Calculated properties

r2SCAN+rVV10 run on PtAuTe4 [P-3m1], element: Au finished: electric quadrupole splitting (QS) of ¹⁹⁷Au = 0.45 mm/s